DFT results

We ran DFT (LDA) on rock-salt titanium carbide in #225 (ε_[110] = +1.5%, uniaxial) and found that its lowest optical-branch frequency at the BZ center (negative for an imaginary mode) is 528.0 cm^-1.
When Al5P2AsSb2 in R3m is calculated with DFT-PBEsol, the lowest optical-branch frequency at the BZ center (negative for an imaginary mode) is 39.49 cm^-1.
We ran r²SCAN+D3(BJ) on C4N6 in #64 and found that its lowest optical-branch frequency at the BZ center (negative for an imaginary mode) is 66.10 cm^-1.
When CaZrIr2 in P4/mmm is calculated with DFT-HSE06, the lowest optical-branch frequency at the BZ center (negative for an imaginary mode) is 89.85 cm^-1.
We ran DFT-PBEsol on Mg2TaAlB8 in P6/mmm and found that its lowest optical-branch frequency at the BZ center (negative for an imaginary mode) is 87.15 cm^-1, its ρph(300 K) in the ab plane is 7.648 micro-ohm cm, its phonon-limited resistivity along the c axis at 300 K is 29.63 micro-ohm cm, its electron-phonon mass enhancement parameter λ is 0.385 and its electron MFP at 300 K is 18.69 nm.
When Ba2BiNbO6 in #12 (ε_[001] = -0.8%, uniaxial) is calculated with DFT-PBEsol, the lowest optical-branch frequency at the BZ center (negative for an imaginary mode) is 56.90 cm^-1, the mean high-frequency relative permittivity is 6.054 and the zero-frequency electronic refractive index (directional average) is 2.460.
When Ti2IrSi2 in Immm is calculated with DFT-HSE06, the lowest optical-branch frequency at the BZ center (negative for an imaginary mode) is 134.0 cm^-1.
When La2AsO2 in #139 is calculated with DFT-HSE06, the lowest optical-branch frequency at the BZ center (negative for an imaginary mode) is 72.68 cm^-1.